First-principles data

[an optimally tuned hybrid (PBE-based)] Li3PS4 (I-42m): calculated difference between the minimum direct gap and the fundamental gap with the optimally tuned hybrid functional = 0.00 eV, tuned short-range exact-exchange admixture = 35.8 %, second central moment of the Wannier function used in the tuning procedure = 3.01 Å²
[an optimally tuned hybrid (PBE-based, with a spin-orbit correction)] Cu2AlBSe4 (I-4): calculated difference between the minimum direct gap and the fundamental gap with the optimally tuned hybrid functional = 0.00 eV
[an optimally tuned hybrid (PBE-based, with a spin-orbit correction)] Ba2PtO3 (Immm): calculated difference between the minimum direct gap and the fundamental gap with the optimally tuned hybrid functional = 0.10 eV
[an optimally tuned hybrid (PBE-based, with a spin-orbit correction)] K2Ga4O7 (C2/c): calculated difference between the minimum direct gap and the fundamental gap with the optimally tuned hybrid functional = 0.07 eV
[an optimally tuned hybrid (PBE-based, with a spin-orbit correction)] ordered Mg0.5Zn0.5Se (P-4m2): calculated difference between the minimum direct gap and the fundamental gap with the optimally tuned hybrid functional = 0.00 eV
[an optimally tuned hybrid (PBE-based, with a spin-orbit correction)] AgGaTeS (Cc): calculated difference between the minimum direct gap and the fundamental gap with the optimally tuned hybrid functional = 0.00 eV
[an optimally tuned hybrid (PBE-based)] Ti(NO3)4 (P21/c): calculated difference between the minimum direct gap and the fundamental gap with the optimally tuned hybrid functional = 0.04 eV, tuned short-range exact-exchange admixture = 33.4 %, second central moment of the Wannier function used in the tuning procedure = 1.45 Å²
[an optimally tuned hybrid (PBE-based, with a spin-orbit correction)] AgBO2 (Cc): calculated difference between the minimum direct gap and the fundamental gap with the optimally tuned hybrid functional = 0.12 eV
[an optimally tuned hybrid (PBE-based, with a spin-orbit correction)] AgZn2AlSe4 (I-42m): calculated difference between the minimum direct gap and the fundamental gap with the optimally tuned hybrid functional = 0.00 eV
[an optimally tuned hybrid (PBE-based, with a spin-orbit correction)] RbTlS4 (P1): calculated difference between the minimum direct gap and the fundamental gap with the optimally tuned hybrid functional = 0.24 eV
[an optimally tuned hybrid (PBE-based, with a spin-orbit correction)] Ba2ZnO3 (C2/c): calculated difference between the minimum direct gap and the fundamental gap with the optimally tuned hybrid functional = 0.01 eV
[an optimally tuned hybrid (PBE-based, with a spin-orbit correction)] HgBeTe2 (I-42d): calculated difference between the minimum direct gap and the fundamental gap with the optimally tuned hybrid functional = 0.00 eV
[an optimally tuned hybrid (PBE-based)] Li3ScO3 (R-3): calculated difference between the minimum direct gap and the fundamental gap with the optimally tuned hybrid functional = 0.26 eV, tuned short-range exact-exchange admixture = 30.3 %, second central moment of the Wannier function used in the tuning procedure = 0.99 Å²
[an optimally tuned hybrid (PBE-based, with a spin-orbit correction)] BiNbO4 (Pnna): calculated difference between the minimum direct gap and the fundamental gap with the optimally tuned hybrid functional = 0.14 eV
[an optimally tuned hybrid (PBE-based, with a spin-orbit correction)] Sr3(BO3)2 (R-3c): calculated difference between the minimum direct gap and the fundamental gap with the optimally tuned hybrid functional = 0.03 eV
[an optimally tuned hybrid (PBE-based, with a spin-orbit correction)] ordered In0.5Ga0.5Se (P3m1): calculated difference between the minimum direct gap and the fundamental gap with the optimally tuned hybrid functional = 0.79 eV
[an optimally tuned hybrid (PBE-based, with a spin-orbit correction)] ordered MgTe0.2Se0.8 (I-4m2): calculated difference between the minimum direct gap and the fundamental gap with the optimally tuned hybrid functional = 0.00 eV
[an optimally tuned hybrid (PBE-based)] brookite TiO2 (Pbca): calculated difference between the minimum direct gap and the fundamental gap with the optimally tuned hybrid functional = 0.00 eV, tuned short-range exact-exchange admixture = 21.2 %, second central moment of the Wannier function used in the tuning procedure = 1.10 Å²
[an optimally tuned hybrid (PBE-based, with a spin-orbit correction)] Sr3In2P4 (Pnnm): calculated difference between the minimum direct gap and the fundamental gap with the optimally tuned hybrid functional = 0.00 eV
[an optimally tuned hybrid (PBE-based, with a spin-orbit correction)] chalcopyrite ZnSiAs2: calculated difference between the minimum direct gap and the fundamental gap with the optimally tuned hybrid functional = 0.00 eV
[an optimally tuned hybrid (PBE-based, with a spin-orbit correction)] ordered SrLa4Sn0.5Si2.5O13 (P1): calculated difference between the minimum direct gap and the fundamental gap with the optimally tuned hybrid functional = 0.00 eV
[an optimally tuned hybrid (PBE-based)] hexagonal diamond Si: calculated difference between the minimum direct gap and the fundamental gap with the optimally tuned hybrid functional = 0.70 eV, tuned short-range exact-exchange admixture = 20.8 %, second central moment of the Wannier function used in the tuning procedure = 1.91 Å²
[an optimally tuned hybrid (PBE-based, with a spin-orbit correction)] Ag2BeSiTe4 (I-4): calculated difference between the minimum direct gap and the fundamental gap with the optimally tuned hybrid functional = 0.19 eV
[an optimally tuned hybrid (PBE-based, with a spin-orbit correction)] ordered AuGaTe0.5S1.5 (C2): calculated difference between the minimum direct gap and the fundamental gap with the optimally tuned hybrid functional = 0.17 eV
[an optimally tuned hybrid (PBE-based, with a spin-orbit correction)] Tl2GeTeO6 (R3): calculated difference between the minimum direct gap and the fundamental gap with the optimally tuned hybrid functional = 0.34 eV
[an optimally tuned hybrid (PBE-based, with a spin-orbit correction)] ferroelectric LiNbO3 (R3c): calculated difference between the minimum direct gap and the fundamental gap with the optimally tuned hybrid functional = 0.07 eV
[an optimally tuned hybrid (PBE-based, with a spin-orbit correction)] CaTe2O5 (P21/c): calculated difference between the minimum direct gap and the fundamental gap with the optimally tuned hybrid functional = 0.10 eV
[an optimally tuned hybrid (PBE-based, with a spin-orbit correction)] Cu2In2SeS3 (C2): calculated difference between the minimum direct gap and the fundamental gap with the optimally tuned hybrid functional = 0.00 eV
[an optimally tuned hybrid (PBE-based, with a spin-orbit correction)] Ba5SrO6 (C2/m): calculated difference between the minimum direct gap and the fundamental gap with the optimally tuned hybrid functional = 0.00 eV
[an optimally tuned hybrid (PBE-based, with a spin-orbit correction)] ordered AlSe0.5S0.5 (P3m1): calculated difference between the minimum direct gap and the fundamental gap with the optimally tuned hybrid functional = 0.10 eV
[an optimally tuned hybrid (PBE-based)] Ca4Al2Si2O11 (C2): calculated difference between the minimum direct gap and the fundamental gap with the optimally tuned hybrid functional = 0.00 eV, tuned short-range exact-exchange admixture = 32.6 %, second central moment of the Wannier function used in the tuning procedure = 1.06 Å²
[an optimally tuned hybrid (PBE-based, with a spin-orbit correction)] Cs2AgNbS4 (Fddd): calculated difference between the minimum direct gap and the fundamental gap with the optimally tuned hybrid functional = 0.10 eV